Computed values

RPBE run on MgNi4Zn8 in I4/mmm, (100) surface finished: adsorption energy of H by RPBE = -0.34 eV, adsorption energy of CO by RPBE = -1.19 eV, adsorption energy of H less that of CO by RPBE = 0.85 eV
RPBE run on ScZr in P-6m2, #187, (10-11) facet finished: adsorption energy of H by RPBE = -1.001 eV
RPBE run on ordered Mg0.2Zn0.8Se in I-4, #82, (210) facet finished: adsorption energy of H by RPBE = 1.86 eV
RPBE run on ScNiIn in Pmma, #51, (001) facet, slab: large finished: adsorption energy of H by RPBE = -0.083 eV, adsorption energy of CO by RPBE = -1.21 eV, adsorption energy of H less that of CO by RPBE = 1.13 eV
RPBE run on Ni2GaO4 in Fd-3m, #227, (100) facet finished: adsorption energy of H by RPBE = -1.08 eV, adsorption energy of Cl by RPBE = -1.05 eV, adsorption energy of H less that of Cl by RPBE = -0.03 eV
RPBE run on Hf2TcOs in Fm-3m, #225, (110) facet finished: adsorption energy of H by RPBE = -0.966 eV
RPBE run on CuAuSn in I4/mmm, #139, (001) facet finished: adsorption energy of H by RPBE = 0.50 eV
RPBE run on CoNi3Si4 in Pm, (011) surface finished: adsorption energy of H by RPBE = -0.514 eV, adsorption energy of CO by RPBE = -1.08 eV, adsorption energy of H less that of CO by RPBE = 0.57 eV
RPBE run on Mn3Co4Si in I4/mmm, #139, (100) facet finished: adsorption energy of H by RPBE = -0.68 eV, adsorption energy of S by RPBE = -2.428 eV, adsorption energy of H less that of S by RPBE = 1.75 eV
RPBE run on hcp Co in P63/mmc, (0001) surface, slab: large finished: adsorption energy of H by RPBE = -0.41 eV, adsorption energy of S by RPBE = -1.596 eV, adsorption energy of H less that of S by RPBE = 1.19 eV
RPBE run on CaCu2Ge2 in I4/mmm, #139, (103) facet finished: adsorption energy of H by RPBE = 0.07 eV, adsorption energy of CH3 by RPBE = 0.82 eV, adsorption energy of H less that of CH3 by RPBE = -0.75 eV
RPBE run on Pd2In2Ga in P-3m1, #164, (01-11) facet finished: adsorption energy of H by RPBE = 0.19 eV
RPBE run on L12 YPd3, (111) facet finished: adsorption energy of H by RPBE = -0.64 eV
RPBE run on NiGeSb in P2_1/c, #14, (100) facet finished: adsorption energy of H by RPBE = 0.09 eV, adsorption energy of OH by RPBE = 0.38 eV, adsorption energy of H less that of OH by RPBE = -0.28 eV
RPBE run on α-Ta2C in P-3m1, #164, (01-11) facet finished: adsorption energy of H by RPBE = -1.24 eV, adsorption energy of OH by RPBE = -1.705 eV, adsorption energy of H less that of OH by RPBE = 0.47 eV
RPBE run on Zr2In3 in P4/m, #83, (121) facet finished: adsorption energy of H by RPBE = -0.65 eV, adsorption energy of OH by RPBE = -1.489 eV, adsorption energy of H less that of OH by RPBE = 0.84 eV